{"formula": "RbCsO", "sg": "R-3m", "xc": "HSE06 hybrid DFT", "net moment [μB/atom]": 0.00}
{"formula": "monoclinic FeLiBO3", "xc": "r2SCAN+U", "remark": "the magnetic order is undecided", "net moment [μB/atom]": 0.67}
{"formula": "NiFeGe", "sg": "Cmcm", "xc": "r2SCAN meta-GGA", "density [g/cm³]": 8.32, "energy above competing phases [meV/atom]": 150, "cohesive energy [eV/atom]": 4.43, "states at Fermi level [per eV per atom]": 0.47}
{"formula": "CrMnRb2F6", "sg": "P4/mmm", "xc": "r2SCAN+U", "density [g/cm³]": 4.29, "energy above competing phases [meV/atom]": 36}
{"formula": "TaCu2LiTe4", "sg": "P-42m", "xc": "r2SCAN+rVV10", "theoretical excess of a free layer's least direct gap over its band gap [eV]": 0.04, "depth of a free layer's highest filled level below the vacuum's [eV]": 4.98, "step in the vacuum level across a free layer [eV]": 0.00, "theoretical excess of a free layer's band gap over the crystal's [eV]": 0.41, "net moment of a free layer [μB per nm²]": 0}
{"formula": "Th13Co8Au6Pb13", "sg": "R3", "xc": "r2SCAN meta-GGA", "volume [Å³/atom]": 25.4}
{"formula": "Al2Si3O10H2", "sg": "P1", "xc": "r2SCAN+D4", "theoretical excess of a free layer's least direct gap over its band gap [eV]": 0.01, "depth of a free layer's highest filled level below the vacuum's [eV]": 8.14, "step in the vacuum level across a free layer [eV]": 0.89, "theoretical excess of a free layer's band gap over the crystal's [eV]": 0.31, "net moment of a free layer [μB per nm²]": 0}
{"formula": "Be2PH", "sg": "R-3m", "xc": "HSE06 hybrid DFT", "theoretical band gap [eV]": 2.38}
{"formula": "K3AsF6", "sg": "C2/m", "xc": "r2SCAN meta-GGA", "theoretical least direct gap [eV]": 5.30}
{"formula": "InSr2Li", "sg": "Fm-3m", "xc": "r2SCAN meta-GGA", "energy of formation [eV/atom]": -0.33}
{"formula": "Mn3Ni2F10", "sg": "C2/m", "xc": "r2SCAN+U", "theoretical least direct gap [eV]": 3.31}
{"formula": "Mo2Fe5Li3O10", "sg": "P-1", "xc": "r2SCAN+U", "energy of formation [eV/atom]": -1.77}
{"formula": "WMnBa2O6", "sg": "R-3m", "xc": "r2SCAN meta-GGA", "energy of formation [eV/atom]": -2.71}
{"formula": "CrLa2BaTe5", "sg": "I4/mcm", "xc": "DFT (PBE)", "volume [Å³/atom]": 33.5}
{"formula": "Cu10Ir5Ru2Ta3", "sg": "P4/mmm", "xc": "DFT (PBE)", "net moment [μB/atom]": 0.00}
{"formula": "FeMo2B2", "sg": "P4/mbm", "xc": "r2SCAN meta-GGA", "bulk modulus [GPa]": 288}
{"formula": "KBaBi", "sg": "P63/mmc", "xc": "r2SCAN+rVV10", "net moment [μB/atom]": 0.00}
{"formula": "K2AgF5", "sg": "P4/mmm", "xc": "r2SCAN meta-GGA", "largest atomic moment [μB]": 0.76, "magnetisation [T]": 0.00}
{"formula": "TiSBr", "sg": "F-43m", "case": "double counting: following, kelvin: 600", "xc": "PBEsol+DMFT at 600 K, paramagnetic", "paramagnet's gap by DMFT [eV]": 0.0, "mass enhancement by DMFT": 1.5, "electronic heat capacity coefficient γ by DMFT, per formula unit [mJ/(mol K²)]": 14.8, "paramagnet's largest lasting local moment along one axis by DMFT [μB]": 0.4, "largest instantaneous local moment along one axis by DMFT [μB]": 1.53}
{"formula": "Mn2SiO4", "sg": "Fddd", "case": "element: Mn", "xc": "PBEsol+U+V (U and V by linear response)", "largest moment of an atom by PBEsol+U+V [μB]": 4.16}
{"formula": "LiVMoCl6", "sg": "P312", "xc": "r2SCAN+U", "volume [Å³/atom]": 23.0}
{"formula": "NiY6Cl10", "sg": "P-1", "xc": "HSE06 hybrid DFT", "theoretical band gap [eV]": 0.83}
{"formula": "PbOsF6", "sg": "P-1", "xc": "r2SCAN meta-GGA", "energy of formation [eV/atom]": -2.13}
{"formula": "YbSrSb", "sg": "I4/mmm", "xc": "r2SCAN meta-GGA", "theoretical band gap [eV]": 0.00}
{"formula": "ScLiSi2O6", "sg": "Pbcn", "xc": "r2SCAN meta-GGA", "energy of formation [eV/atom]": -3.17}
{"formula": "Cd4NaAs3", "sg": "P-3m1", "xc": "r2SCAN meta-GGA", "density [g/cm³]": 5.81, "cohesive energy [eV/atom]": 2.03, "states at Fermi level [per eV per atom]": 0.00}
{"formula": "ilmenite-type BiNaO3", "xc": "r2SCAN meta-GGA", "net moment [μB/atom]": 0.00}
{"formula": "Fe4ThYGe4", "sg": "P4/mmm", "xc": "DFT (PBEsol)", "density [g/cm³]": 8.75, "states at Fermi level [per eV per atom]": 0.82}
{"formula": "NbMnBr6", "sg": "C2", "case": "double counting: following, kelvin: 600", "xc": "PBEsol+DMFT at 600 K, paramagnetic", "gap of the paramagnet by DMFT [eV]": 0.0, "paramagnet's largest lasting local moment along one axis by DMFT [μB]": 4.8, "largest instantaneous local moment along one axis by DMFT [μB]": 4.84}
{"formula": "FeF4", "sg": "P21/c", "xc": "r2SCAN+U", "spin polarisation of a current along its best direction [%]": 0.0, "largest altermagnetic splitting [eV]": 0.00, "mean altermagnetic splitting [eV]": 0.000, "lead of the best altermagnetic order over the best other [meV per magnetic atom]": -0.6}
{"formula": "ThS2O8", "sg": "I-4m2", "xc": "r2SCAN meta-GGA", "electronic permittivity by r2SCAN": 2.93}
{"formula": "HgK3I5", "sg": "Cmc21", "xc": "r2SCAN+rVV10", "density [g/cm³]": 3.93, "cohesive energy [eV/atom]": 2.39}